Simulation summary

According to PBEsol on HSE06 geometries, a C antisite on the Si site adjacent to a vanadium substitutional on Si in 4H-silicon carbide (4H polytype, charge 0, spin 1/2, on the quasi-cubic site of Si and the quasi-cubic site of Si, about C1 symmetry, nucleus: V with 4 C at 1.96 to 1.99 Å, part of the defect and with the most spin) has an atomic spin population (Voronoi partitioning) of 0.892 electrons.

According to PBEsol on HSE06 geometries, a Sr substitutional on Hf adjacent to a Ta substitutional on Hf in baddeleyite-type hafnium dioxide (charge -2, spin 1/2, about C1 symmetry, nucleus: Hf with 7 O at 2.05 to 2.23 Å, 3.4 Å from the atom with the most spin) has an atomic spin population (Voronoi partitioning) of 0.012 electrons.

According to r2SCAN on HSE06 geometries, a Mg substitutional on Hf adjacent to a Sr substitutional on Hf in ordered Hf0.5Zr0.5O2 in Pc, monoclinic (polar orthorhombic phase, Hf and Zr in alternate (001) planes, charge -1, spin 1/2, about C1 symmetry, nucleus: O with 1 O at 1.33 Å, 1 Mg at 2.04 Å, 1 Sr at 2.42 Å and 1 Zr at 2.50 Å, 1.33 Å from the atom with the most spin) (remark: this charge is never the stable one) has an atomic spin population (Voronoi partitioning) of 0.414 electrons.

At the DD-PBE0 on HSE06 geometries level, a F substitutional on O adjacent to an O vacancy in cubic yttrium(III) oxide (charge 0, spin 1/2, about C1 symmetry, nucleus: Y with 5 O at 2.21 to 2.36 Å, 3.88 Å from the atom with the most spin) shows an atomic spin population (Voronoi partitioning) of 0.041 electrons.

According to DD-PBE0 on HSE06 geometries, a Co substitutional on Hf in zircon-type hafnium orthosilicate (charge -1, spin 2, about C2v symmetry, nucleus: Hf with 8 O at 2.10 to 2.28 Å, 3.49 Å from the atom with the most spin, mean of 2 alike) has an atomic spin population (Voronoi partitioning) of 0.001 electrons.

According to HSE06, Sn on As's site in zinc-blende GaAs in F-43m (charge 0, spin 1/2, about C1 symmetry, nucleus: As with 4 Ga at 2.45 to 2.48 Å, 3.98 Å from the atom with the most spin) (remark: probably depends on the cell's size; sensitive to the k-mesh) has an atomic spin population (Voronoi partitioning) of 0.051 electrons, a PAW-sphere s spin population of the atom of 0.001 electrons and a PAW-sphere p spin population of the atom of 0.030 electrons.

According to PBEsol on HSE06 geometries, interstitial Mn in zinc-blende SiGe in F-43m (an ordered alloy, charge +2, spin 5/2, about Td symmetry, nucleus: Si with 4 Ge at 2.40 Å, 4.63 Å from the atom with the most spin, mean of 12 alike) has an atomic spin population (Voronoi partitioning) of 0.009 electrons.

At the HSE06 level, substitutional Cd in alpha-germanium (at the measured lattice, charge -1, spin 1/2, about Cs symmetry, nucleus: Ge with 3 Ge at 2.42 to 2.43 Å and 1 Cd at 2.51 Å, 4.15 Å from the atom with the most spin) (remark: probably depends on the cell's size; sensitive to the k-mesh) shows an atomic spin population (Voronoi partitioning) of 0.004 electrons, a PAW-sphere s spin population of the atom of -0.001 electrons, a PAW-sphere p spin population of the atom of 0.001 electrons and an atomic d spin population ρ_d (PAW sphere) of 0.002 electrons.

At the DD-PBE0 on HSE06 geometries level, substitutional Au adjacent to substitutional Sb in diamond cubic silicon (charge 0, spin 1, about C3v symmetry, nucleus: Si with 3 Si at 2.33 to 2.35 Å and 1 Sb at 2.53 Å, 4.17 Å from the atom with the most spin, mean of 3 alike) (remark: the ground state is unsure) shows an atomic spin population (Voronoi partitioning) of 0.016 electrons.

According to r2SCAN on HSE06 geometries, a C substitutional on O adjacent to a Zr substitutional on Al in sapphire (aluminium oxide) (charge 0, spin 1/2, about C1 symmetry, nucleus: C with 3 Al at 1.92 to 2.01 Å and 1 Zr at 2.04 Å, part of the defect and with the most spin) has an atomic spin population (Voronoi partitioning) of 0.733 electrons.

At the r2SCAN on HSE06 geometries level, a N substitutional on O adjacent to a N substitutional on O in monoclinic zirconium oxide (charge -1, spin 1/2, on the O site with 4 Zr at a mean 2.21 Å and the O site with 4 Zr at a mean 2.21 Å, about Ci symmetry, nucleus: Zr with 5 O at 2.07 to 2.30 Å and 2 N at 2.12 to 2.26 Å, 2.12 Å from the atom with the most spin, mean of 2 alike) (remark: this charge is never the stable one) shows an atomic spin population (Voronoi partitioning) of 0.002 electrons.

At the r2SCAN on HSE06 geometries level, a C substitutional on Si adjacent to a Ti substitutional on Si in β-silicon nitride (charge -3, spin 1/2, about C1 symmetry, nucleus: Si with 4 N at 1.67 to 1.76 Å, 3.03 Å from the atom with the most spin) shows an atomic spin population (Voronoi partitioning) of 0.005 electrons.